compound	symmetry	system	theory	remark	maximum zone-center phonon frequency (no LO-TO splitting) [cm⁻¹]
Ge₂STeSe₂	Cm	on the lattice of Si2STeSe2	HSE06+D3(BJ)	without LO-TO splitting	424